First-principles data

compound & symmetry & method & result & measured \\
\hline
B4 Mn1 Re1 & #187 & r²SCAN & density 9.29 g/cm³; energy above competing phases 64 meV/atom; cohesive energy 6.26 eV/atom; states at Fermi level 0.22 per eV per atom & - \\
F2 O1 Pb2 & #115 & r²SCAN & density 8.05 g/cm³; energy above competing phases 271 meV/atom; cohesive energy 3.82 eV/atom & F2 O1 Pb2 (phase not stated): density = 8.16 g/cm³ (tetragonal) \\
K2 Sn1 Te5 & #140 & r2SCAN+rVV10 & density 5.03 g/cm³; energy above competing phases -20 meV/atom; cohesive energy 2.88 eV/atom & density = 5.08 g/cm³ (tetragonal, direct density measurement) \\
YAuZn & Pnma & PBEsol & density 9.86 g/cm³; states at Fermi level 0.62 per eV per atom & - \\
Ga1 Sc1 & #221 & r²SCAN & density 5.11 g/cm³; energy above competing phases 52 meV/atom; cohesive energy 4.07 eV/atom; states at Fermi level 0.39 per eV per atom & - \\
Cd1 P2 Si1 & #33 & r²SCAN & density 3.94 g/cm³; energy above competing phases -111 meV/atom; cohesive energy 3.41 eV/atom & Cd1 P2 Si1 (chalcopyrite, I-42d): density = 4 g/cm³ \\
AgScS2 & R-3m & r²SCAN & density 4.63 g/cm³; energy above competing phases 29 meV/atom; cohesive energy 4.59 eV/atom & - \\
In1 La2 Rh1 & #123 & r2SCAN+rVV10 & density 7.80 g/cm³; cohesive energy 4.87 eV/atom; states at Fermi level 0.751 per eV per atom & - \\
AgInSiSe4 & I-4 & r²SCAN & density 4.87 g/cm³; energy above competing phases 6 meV/atom; cohesive energy 3.39 eV/atom & - \\
BaIn2Al2 & I4/mmm & r²SCAN & density 5.23 g/cm³; energy above competing phases 32 meV/atom; cohesive energy 3.17 eV/atom; states at Fermi level 0.23 per eV per atom & - \\
ThRhC2 & Amm2 & r²SCAN & density 10.25 g/cm³; energy above competing phases 120 meV/atom; cohesive energy 7.03 eV/atom; states at Fermi level 0.44 per eV per atom & - \\
Na1 Ra1 & #221 & r²SCAN & density 3.58 g/cm³; energy above competing phases 33 meV/atom; cohesive energy 1.25 eV/atom; states at Fermi level 1.14 per eV per atom & - \\
Cs1 S2 Sb1 & #15 & r2SCAN+rVV10 & density 3.73 g/cm³; energy above competing phases 27 meV/atom; cohesive energy 3.30 eV/atom & - \\
Ba1 Bi1 Po3 & #129 & r2SCAN+rVV10 & density 8.41 g/cm³; energy above competing phases 23 meV/atom; cohesive energy 3.22 eV/atom; states at Fermi level 0.30 per eV per atom & - \\
Na2Li2SrP2 & R-3m & r2SCAN+rVV10 & density 2.41 g/cm³; energy above competing phases 6 meV/atom; cohesive energy 2.90 eV/atom & - \\
Be1 Mg5 P4 & #164 & r²SCAN & density 2.32 g/cm³; energy above competing phases 83 meV/atom; cohesive energy 3.27 eV/atom & - \\
Hf1 U2 & #191 & r²SCAN & density 17.34 g/cm³; energy above competing phases 79 meV/atom; cohesive energy 5.68 eV/atom; states at Fermi level 1.45 per eV per atom & - \\
AcCrS3 & R-3c & r2SCAN+rVV10 & density 5.95 g/cm³; energy above competing phases 51 meV/atom; cohesive energy 5.15 eV/atom & - \\
K2 N12 Zn1 & #81 & r²SCAN & density 1.58 g/cm³; energy above competing phases 208 meV/atom; cohesive energy 3.95 eV/atom & - \\
La1 O9 P3 & #14 & r²SCAN & density 3.43 g/cm³; energy above competing phases 7 meV/atom; cohesive energy 5.77 eV/atom & La1 O9 P3 (amorphous): density = 3.26 g/cm³ (melt-quenched glass) \\
Ge2 O6 Te1 & #162 & r²SCAN & density 6.22 g/cm³; energy above competing phases 114 meV/atom; cohesive energy 4.46 eV/atom & - \\
Cd1 K4 P2 & #166 & r²SCAN & density 2.17 g/cm³; energy above competing phases -68 meV/atom; cohesive energy 2.08 eV/atom & - \\
Ba1 Pt1 Sb1 & #194 & r²SCAN & density 8.41 g/cm³; energy above competing phases 7 meV/atom; cohesive energy 4.51 eV/atom; states at Fermi level 0.88 per eV per atom & - \\
Ge4 Na1 Rb3 & #63 & r²SCAN & density 3.56 g/cm³; energy above competing phases 13 meV/atom; cohesive energy 2.62 eV/atom & - \\
Ba2BiRhO6 & Fm-3m & r²SCAN & density 7.52 g/cm³; energy above competing phases 65 meV/atom; cohesive energy 4.75 eV/atom; states at Fermi level 0.55 per eV per atom & - \\
Mn1 P2 Zn2 & #164 & r2SCAN+rVV10 & density 4.94 g/cm³; energy above competing phases 66 meV/atom; cohesive energy 3.08 eV/atom & - \\
CsPd5BiS2 & I4mm & r2SCAN+rVV10 & density 8.51 g/cm³; energy above competing phases 109 meV/atom; cohesive energy 3.98 eV/atom; states at Fermi level 0.78 per eV per atom & - \\
Br4 Cs2 Mg1 & #62 & r²SCAN & density 3.59 g/cm³; energy above competing phases 6 meV/atom; cohesive energy 3.13 eV/atom & - \\
Ac2 Hf1 O5 & #62 & r²SCAN & density 10.30 g/cm³; cohesive energy 7.09 eV/atom & - \\
Ir2 S4 Sr1 & #12 & r²SCAN & density 6.83 g/cm³; energy above competing phases 84 meV/atom & - \\
B1 Ca2 I1 N2 & #166 & r²SCAN & density 3.38 g/cm³; energy above competing phases 16 meV/atom; cohesive energy 5.02 eV/atom & - \\
rhombohedral GaF3 & - & r2SCAN+rVV10 & density 4.73 g/cm³; energy above competing phases -1034 meV/atom; cohesive energy 4.37 eV/atom & density = 4.5 g/cm³, cohesive energy = 4.35 eV per atom (heats of formation) \\